[r2SCAN+rVV10] Sr2Pd2GeP in P-6m2: smallest principal value of ħω_p = 0.56 eV, solar absorptance of a flat surface = 42 %, localised surface plasmon Q factor (−ε1/ε2) for 633 nm light = 0.40, power reflection coefficient at 633 nm = 57 %
[DFT (r2SCAN)] CsCl-type YTl in Pm-3m, No. 221: smallest principal value of ħω_p = 4.30 eV, solar absorptance of a flat surface = 37 %, power reflection coefficient at 633 nm = 62 %, luminous transmittance in daylight (10 nm film) = 20 %